When CrTiNa2S4 [P2/m, #10] is calculated with HSE, the magnetization M is 0.50 μB/atom.
We ran GGA-PBEsol on PbSn2Pt3 [R32, #155] and found that its atomic volume is 20.6 Å^3/atom.
When ordered In2Si0.5Ge0.5STe2 [Amm2, #38] (0.5 GPa) is calculated with HSE, the theoretical band gap is 0.00 eV.
When SrZrSeO6 [P312] (on the lattice of SrZrTeO6) is calculated with GGA-PBEsol, the theoretical smallest valence-to-conduction band gap at the same k-point is 1.794 eV.
We ran MACE-MPA-0 (machine-learned potential) on SnNiSb [F-43m] and found that its isotropic shear modulus μ (Hill approximation) is 15.30 GPa, its Young's modulus E in the Hill approximation is 43.19 GPa, its C11 is 140.1 GPa, its C12 is 52.09 GPa, its C44 is 6.11 GPa and its ν_H is 0.412.
We ran GGA-PBEsol on PbSnSSe [R3m] (+2.4% biaxial strain in the (0001) plane) and found that its strain energy is 7.083 meV atom⁻¹ and its average in-plane stress (σ_xx + σ_yy)/2 (tensile > 0) is 1.779 GPa.
We ran r²SCAN on wurtzite zinc monoselenide (-3% equibiaxial strain in (10-10)) and found that its c-axis lattice parameter is 6.374 Å, its calculated density is 5.457 g/cc, its average nearest-neighbor distance is 2.417 Å, its shortest Se–X distance (X in the first shell) is 2.417 Å, its longest Se bond length in the first coordination shell is 2.444 Å and its ε_⊥ (normal to the (10-10) plane) is 2.572 %. As measured, unstrained ZnSe (wurtzite, P63mc) has a = 3.98, c = 6.53 Å and a density of 5.26 g/cm³ (300 K).
We ran GGA-PBEsol on IrMo2Nb [Ama2, #40] (remark: without LO-TO splitting) and found that its highest optical phonon frequency at Γ is 311 cm^-1.
When orthorhombic tridymite (silicon(IV) oxide) [C222_1, #20] ([100] axis strained uniaxially by +0.8%) is calculated with non-SCC DFTB (tight binding), the strain energy is 0.122 meV atom⁻¹ and the σ_uniaxial (tensile > 0) is 0.351 GPa.
When MoGe [Pm-3m, #221] is calculated with r²SCAN, the formation energy is 0.20 eV atom⁻¹.
We ran GGA-PBEsol on PbK2F2Cl2 [I4/mmm, #139] and found that its average electron effective mass is 0.58 m0.
We ran rigid-ion Morse (force field) on ordered Mg1.5Zn0.5GeO4 [P-3m1, #164] and found that its isotropic shear modulus μ (Hill approximation) is 36.31 GPa, its Young's modulus E in the Hill approximation is 97.90 GPa, its C11 is 133.8 GPa, its C12 is 89.23 GPa, its C13 is 61.39 GPa and its C33 is 313.9 GPa.